phonons alone in r2SCAN, at 300 K gives TiMoN2 (Pmmn) a r2SCAN electron mean free path at 300 K, including any spin-orbit correction of 14.9 nm and a phonon contribution to the electrical resistivity at 300 K of 26.76 micro-ohm cm.
phonons alone in r2SCAN, at 300 K gives Zr5Ge3 (P63/mcm) a r2SCAN electron mean free path at 300 K, including any spin-orbit correction of 6.3 nm and a phonon contribution to the electrical resistivity at 300 K of 42.41 micro-ohm cm. In experiments on it, the resistivity is 166 μΩ cm.
the Boltzmann equation for a metal (on r2SCAN's electron-phonon coupling, with PBEsol's spin-orbit correction) predicts that PdTl2 (I4/mcm) has a r2SCAN electron mean free path at 300 K, including any spin-orbit correction of 4.8 nm, an intrinsic (phonon-limited) resistivity ρ_e-ph at T = 300 K (r²SCAN plus SOC correction, if any) of 40.12 micro-ohm cm, a r2SCAN square-wire resistivity ρ (w = 8 nm, T = 300 K, any SOC correction included) of 55.6 micro-ohm cm, a Drude relaxation time at 300 K (r2SCAN, with any spin-orbit correction) of 5.7 fs, a maximum-to-minimum directional resistivity ratio of 1.56 and an electrical resistivity due to phonon scattering at 300 K along the least resistive direction of 35.33 micro-ohm cm.
phonons alone in r2SCAN, at 300 K predicts that Y3C2 (P-3m1) has a r2SCAN electron mean free path at 300 K, including any spin-orbit correction of 9.7 nm and an intrinsic (phonon-limited) resistivity ρ_e-ph at T = 300 K (r²SCAN plus SOC correction, if any) of 42.11 micro-ohm cm.
the Boltzmann equation for a metal (on r2SCAN's electron-phonon coupling, with PBEsol's spin-orbit correction) predicts that A15 Nb3Te has a r2SCAN electron mean free path at 300 K, including any spin-orbit correction of 4.0 nm, an intrinsic (phonon-limited) resistivity ρ_e-ph at T = 300 K (r²SCAN plus SOC correction, if any) of 35.18 micro-ohm cm, a r2SCAN square-wire resistivity ρ (w = 8 nm, T = 300 K, any SOC correction included) of 53.9 micro-ohm cm, a Drude relaxation time at 300 K (r2SCAN, with any spin-orbit correction) of 6.8 fs, a resistivity along the most resistive direction divided by that along the least resistive (r²SCAN, any spin-orbit correction included) of 1.00 and a phonon-limited resistivity at 300 K along the most conductive direction (r2SCAN, with any spin-orbit correction) of 35.18 micro-ohm cm.
the Boltzmann equation for a metal (on r2SCAN's electron-phonon coupling, with PBEsol's spin-orbit correction) gives AuGeTe (Pmn21) a r2SCAN electron mean free path at 300 K, including any spin-orbit correction of 6.6 nm, an intrinsic (phonon-limited) resistivity ρ_e-ph at T = 300 K (r²SCAN plus SOC correction, if any) of 41.49 micro-ohm cm, a r2SCAN square-wire resistivity ρ (w = 8 nm, T = 300 K, any SOC correction included) of 33.3 micro-ohm cm, a Drude relaxation time at 300 K (r2SCAN, with any spin-orbit correction) of 9.5 fs, a maximum-to-minimum directional resistivity ratio of 23.38 and an electrical resistivity due to phonon scattering at 300 K along the least resistive direction of 22.56 micro-ohm cm.
the Boltzmann equation for a metal (on r2SCAN's electron-phonon coupling, with PBEsol's spin-orbit correction) gives HfTaN (P4/nmm) a r2SCAN electron mean free path at 300 K, including any spin-orbit correction of 5.1 nm, a phonon contribution to the electrical resistivity at 300 K of 28.91 micro-ohm cm, a r2SCAN square-wire resistivity ρ (w = 8 nm, T = 300 K, any SOC correction included) of 43.4 micro-ohm cm, a Drude relaxation time at 300 K (r2SCAN, with any spin-orbit correction) of 7.4 fs, a resistivity along the most resistive direction divided by that along the least resistive (r²SCAN, any spin-orbit correction included) of 1.27 and a phonon-limited resistivity at 300 K along the most conductive direction (r2SCAN, with any spin-orbit correction) of 26.84 micro-ohm cm.
phonons alone in r2SCAN, at 300 K predicts that ZrNbSi (Pnma) has a r2SCAN electron mean free path at 300 K, including any spin-orbit correction of 5.7 nm and an intrinsic (phonon-limited) resistivity ρ_e-ph at T = 300 K (r²SCAN plus SOC correction, if any) of 37.88 micro-ohm cm.
phonons alone in r2SCAN, at 300 K gives NbVGeC (P-3m1) a r2SCAN electron mean free path at 300 K, including any spin-orbit correction of 5.0 nm and an intrinsic (phonon-limited) resistivity ρ_e-ph at T = 300 K (r²SCAN plus SOC correction, if any) of 30.61 micro-ohm cm.
phonons alone in r2SCAN, at 300 K gives CaPd8 (I4/mmm) a r2SCAN electron mean free path at 300 K, including any spin-orbit correction of 8.1 nm and an intrinsic (phonon-limited) resistivity ρ_e-ph at T = 300 K (r²SCAN plus SOC correction, if any) of 15.60 micro-ohm cm.
the Boltzmann equation for a metal (on r2SCAN's electron-phonon coupling, with PBEsol's spin-orbit correction) predicts that KIr2Sb2 (I4/mmm) has a r2SCAN electron mean free path at 300 K, including any spin-orbit correction of 6.9 nm, an intrinsic (phonon-limited) resistivity ρ_e-ph at T = 300 K (r²SCAN plus SOC correction, if any) of 45.12 micro-ohm cm, a r2SCAN square-wire resistivity ρ (w = 8 nm, T = 300 K, any SOC correction included) of 61.9 micro-ohm cm, a Drude relaxation time at 300 K (r2SCAN, with any spin-orbit correction) of 11.2 fs, a maximum-to-minimum directional resistivity ratio of 3.95 and an electrical resistivity due to phonon scattering at 300 K along the least resistive direction of 33.89 micro-ohm cm.
phonons alone in r2SCAN, at 300 K predicts that LaMg4Cu (P-62m) has a r2SCAN electron mean free path at 300 K, including any spin-orbit correction of 5.2 nm and a phonon contribution to the electrical resistivity at 300 K of 38.11 micro-ohm cm.